First-principles data

compound	system	theory	remark	momentum-transport cross section for collisions at 100 eV [Å²]	momentum-transport cross section for collisions at 300 eV [Å²]	momentum-transport cross section for collisions at 1000 eV [Å²]	momentum-transport cross section for collisions at 3000 eV [Å²]
pair of neutral Lu and Ta atoms in vacuum	lowest electronic state found, classical scattering by the repulsive part of the potential, by centre-of-mass energy	scalar-relativistic r2SCAN	not checked against measurements	5.00	3.37	2.06	1.23